Computed values

formula; symmetry; case; functional; remark; result
the gas-phase protolysis Rh(CH2CHCHCH2)Cp + HI → Rh(CH2CHCHCH2)I + CpH; -; -; PW6B95-D3(BJ)//ωB97X-D3(BJ); the same calculation in ωB97M-V missed its lab check on transition metals' reaction enthalpies; enthalpy of reaction at 298 K 65.3 kJ/mol
4H-SiC; P63mc; As on Si's site next to B on C's site, 4H polytype, charge +1, spin 1/2, on the quasi-cubic site of C and the quasi-cubic site of Si, about C1 symmetry, nucleus: As with 3 C at 1.93 Å and 1 B at 1.94 Å, part of the defect, 1.94 Å from the atom with the most spin; PBEsol on HSE06 geometries; probably depends on the cell's size; "⁷⁵As NQCC -103 MHz; net spin within the atom's Voronoi cell 0.002 electrons"
the reaction CH3CH2OH* → CH3CHOH* + H* on Rh(111) precovered with 1.9 (Cp) per nm²; -; 1.57 nm² cell; rev-vdW-DF2; this method missed its lab check on clean surfaces' barriers; "forward activation barrier from the adsorbed reactant 0.62 eV; transition-state energy relative to the separately adsorbed products 0.73 eV"
IGZO (InGaZnO4); P2/m; W_In–Li_Zn complex, Ga and Zn ordered in rows, charge +1, spin 1/2, on the In site with 6 O at a mean 2.19 Å, about C1 symmetry, nucleus: In with 6 O at 2.14 to 2.26 Å, 3.34 Å from the atom with the most spin; PBEsol on HSE06 geometries; sensitive to the k-mesh; "quadrupolar coupling constant CQ of ¹¹⁵In 150 MHz; net spin within the atom's Voronoi cell 0.025 electrons"
wurtzite aluminum nitride; -; v_Al–S_N complex, total magnetic moment 1 μB for q = -1 and 0 μB for q = -2; HISS + one-dimensional multiphonon theory with HSE06 coupling; "from an extrapolated curve; other routes probably dominate; such values missed their lab check badly, and real capture can be far faster"; direct multiphonon hole capture cross-section at 300 K, charge state -2 4.6e-22 cm²
the aqueous oxidation of the Si-Si bond of SiF3-Si(OH)3 (a cluster model of silicon) by peracetic acid; -; 3 further explicit waters, etchant at 1 mol/L, multistep oxidation; ωB97M-V/SMD//B3LYP-D4; this method missed its lab check; "free energy of the pre-reaction complex with respect to the isolated reactants at 25 °C 9.0 kJ/mol; Gibbs free energy of the first transition state (Si-O bond formation and H transfer) relative to the separated reactants at 25 °C 26.2 kJ/mol; Gibbs free energy change for forming the intermediate adduct from the separated reactants at 25 °C 12.3 kJ/mol; Gibbs free energy change from the separate reactants to transition state 2 (Si–O bond formation, Si–Si and O–O bond rupture, H transfer) at 25 °C 35.2 kJ/mol; Gibbs energy ΔG of the post-reactive complex relative to the reactants at infinite separation (25 °C) -575.7 kJ/mol"
tetragonal (P42/nmc) ZrO2 with Ge on 3.12% of the cation sites and Sn on 3.12% of the cation sites; -; stress-free, one quasi-random Zr30GeSnO64 cell; r2SCAN+rVV10; -; "average Z*_Born(Ge) 3.87 e; average Z*_Born(Zr) 5.43 e; average Z*_Born(Sn) 4.44 e; average Z*_Born(O) -2.67 e"
bare rutile TiO2(110); -; ordered monolayer of the alcohol C4H10O (R-OH → RO* + H*, R = butyl, H* on a surface anion), 2.61 molecules per nm², 1 per cell; optB88-vdW on rev-vdW-DF2 geometries; "not checked against measurements; sensitive to the slab's thickness"; average reaction energy per adsorbate (uncoated surface and gas as reference, negative = favourable) -1.66 eV
cubic Y2O3; Ia-3; N on O's site next to interstitial H, charge 0, C1 symmetry, atom: the defect's N, with 1 H and 4 Y as neighbours; r2SCAN; -; "single-atom spring constant k_max along the stiffest direction with all other atoms clamped 43.8 eV/Å²; on-site IFC (intermediate axis, other atoms fixed) 14.6 eV/Å²; on-site IFC (softest axis, other atoms fixed) 8.77 eV/Å²"
amorphous indium zinc oxide with an atomic In:Zn ratio of 5:1; -; "In atom (neighbours O at 2.12, 2.17, 2.18, 2.26 and 2.31 Å; H at 1.94 Å; nearest metal Zn at 3.22 Å; 1.94 Å from the defect) at interstitial H (charge -1; as H on metal; nearest metals In at 1.9 Å, In at 2.0 Å, In at 2.9 Å, In at 3.1 Å and In at 3.3 Å)"; r2SCAN; "not checked against measurements; a learned potential made the glass; usually not the lowest form at this charge; includes a lasting rearrangement of the glass; without the cell's charged background, about 0.2 eV higher per unit of positive charge; with the core hole its sign may differ"; "initial-state In 1s core-level binding energy shift relative to the In average in the defect-free film 0.28 eV; initial-state chemical shift of the In 1s XPS binding energy from the same atom's defect-free value 0.16 eV"
bare Pt(111); -; ordered monolayer of the thiol C6H5F9S (R-SH → RS* + ½ H2, R = 1H,1H,2H,2H-perfluorohexyl), 3 molecules per nm², 1 per cell; optB88-vdW on rev-vdW-DF2 geometries; not checked against measurements; average reaction energy per adsorbate (uncoated surface and gas as reference, negative = favourable) -2.22 eV
clean (-111) face of ZrO2 in the monoclinic phase; -; "surface O atom (bonded to 2 Zr, and to Hf of the adsorbate; 0.1 Å above the adsorbate-free surface's top heavy atom) beside intact adsorbed HfI4, θ = 0.75 nm⁻²"; r2SCAN ΔSCF on r2SCAN+rVV10 geometries; its lab check passed, but had no case like this; "BE(O 1s) relative to E_vac of the surface prior to adsorption (single-line experimental calibration) 535.27 eV; O 1s BE shift from the substrate signal 0.12 eV; initial-state term of ΔEB(O 1s) relative to the substrate line 0.14 eV; O 1s final-state shift vs. the substrate line -0.02 eV"
cubic SrTiO3; Pm-3m; Rh on Ti's site; DD-RSH-CAM; "less sure for a partly filled d or f shell; a charge may not be stable"; "(2+/+) defect level above the top of the valence band 0.79 eV; (2+/+) defect level below the bottom of the conduction band 3.48 eV"
reaction Cu(CH3)* → Cu* + CH3* on Al/Cu-terminated η2-CuAl(001) (axes b < c < a); -; -; harmonic transition-state theory on optB88-vdW//rev-vdW-DF2; the same calculation in rev-vdW-DF2 missed its lab check on barriers; "log10 kf(200 °C) in s⁻¹ 7.0; log10 kf(300 °C) in s⁻¹ 8.1; log10 kf(400 °C) in s⁻¹ 8.8; log10 of the backward rate constant in site⁻¹ s⁻¹ at 300 °C and unit coverages 7.7"
m-Hf0.5Zr0.5O2 (space group P21/c) with substitutional Gd at 12.5% of cation sites and F at 6.25% of anion sites; -; no applied stress, one SQS realization with cell contents Hf14Zr14Gd4O60F4; HSE06; not checked against measurements; "shortest pseudocubic lattice parameter 5.210 Å; pseudocubic lattice parameter bpc, with apc ≤ bpc ≤ cpc 5.219 Å; long-axis lattice parameter of the pseudocubic cell 5.367 Å"
Ti-substituted Pca2₁ ZrO2, 12.5% of cation sites; -; +2% biaxially strained (111) film, disorder represented by a single Zr28Ti4O64 SQS, concerted polarization flip via Pbcm as the oxygens pass between cations from one side of their plane to the other; r2SCAN+rVV10; the polar phase is strongly distorted; "saddle-point volume per cation site 33.51 Å³; calculated bandgap energy (at the transition state) 3.32 eV"
gaseous Ir(SiH3)(CO)3; -; name: tricarbonyl(silyl)iridium; G0W0@ωB97X-D3(BJ)//ωB97X-D3(BJ); not checked against measurements; "EB of occupied level 13 (numbered from the HOMO, degenerate levels grouped) 17.9 eV; EB of occupied level 14 (numbered from the HOMO, degenerate levels grouped) 19.5 eV; EB of occupied level 15 (numbered from the HOMO, degenerate levels grouped) 20.2 eV; EB of occupied level 16 (numbered from the HOMO, degenerate levels grouped) 35.4 eV"
Ga dangling bond with two As and one O back-bond near the Al2O3/cation-terminated In0.5Ga0.5As(001) interface; -; 0.5 Å into the In0.5Ga0.5As from interface 2, the lower cation-terminated (001) face of In0.5Ga0.5As against Al2O3, total charge 0, reaction: Ga-Cl + H2O → Ga-OH + HCl; r2SCAN + transition-state theory with a kT/h prefactor; "one path at one site in one model; not checked against measurements"; "log10(kf/s⁻¹) with zero-point energy correction at 125 °C -6.3; log10(kf/s⁻¹) with zero-point energy correction at 400 °C 1.8"
a single Bi adatom on bare MgO(100); -; -; r2SCAN+rVV10; -; "d(ad–O), shortest, most stable site 2.29 Å; adatom height at the lowest-energy site, relative to the outermost atom of the clean surface 2.38 Å; Bader charge at the most stable site -0.18 e; magnitude of the adatom's Hirshfeld magnetic moment (spin only) at the lowest-energy site 0.80 Bohr magnetons"
amorphous indium gallium zinc oxide with an atomic ratio of In:Ga:Zn = 5:1:3; -; O atom (bonded to 2 In and 1 Ga at 1.81 to 2.20 Å), non-defective cell, melt-quench realization 5; HSE06 on r2SCAN geometries; "such values missed their lab check; a learned potential made the glass"; ¹⁷O quadrupolar coupling constant C_Q 5.47 MHz
Br loss from adsorbed ScBr3 to give ScBr2* and Br* on the Al/Sc termination of Al3Sc(111) after preadsorption of 8.6 CH3/nm²; -; A = 1.16 nm²; harmonic transition-state theory on optB88-vdW//rev-vdW-DF2; "the same calculation in rev-vdW-DF2 missed its lab check on clean surfaces' barriers; the barrier may be too high, as the path starts above the reactants' lowest state; the saddle has no imaginary mode on a rigid slab; may be too fast, as any rise to the separated fragments isn't counted"; common logarithm of the reaction probability per surface collision from the gas phase at 300 °C, layer blocking not included -7.8
gaseous SbHCl; -; name: chlorohydridoantimony; G0W0@ωB97X-D3(BJ)//ωB97X-D3(BJ); not checked against measurements; "EB of occupied level 1 (numbered from the HOMO, degenerate levels grouped) 8.6 eV; EB of occupied level 2 (numbered from the HOMO, degenerate levels grouped) 10.4 eV; EB of occupied level 3 (numbered from the HOMO, degenerate levels grouped) 10.7 eV; EB of occupied level 4 (numbered from the HOMO, degenerate levels grouped) 11.8 eV; EB of occupied level 5 (numbered from the HOMO, degenerate levels grouped) 12.2 eV; EB of occupied level 6 (numbered from the HOMO, degenerate levels grouped) 13.2 eV"
ruthenium (Ru); P63/mmc; self-supporting film (orientation (0001), thickness 2.99 nm), 14 atomic planes, ordered array of 7.9 H adatoms per nm² on the upper surface; r2SCAN; not checked against measurements; energy of adsorption per hydrogen atom from 1/2 H2, negative when bound, neglecting zero-point vibrations -0.65 eV
tungsten diffusing through bulk iridium; -; -; r2SCAN; this method missed its lab check; migration energy of the substitutional tungsten–iridium vacancy complex 3.29 eV